## ReCr5 (space group Cmmm)
mBEEF results
average volume per atom: 12 Å^3/atom

## Ti$_5$Zr$_3$Si$_8$ (space group Pm, #6)
WC results
average volume per atom: 16 Å^3/atom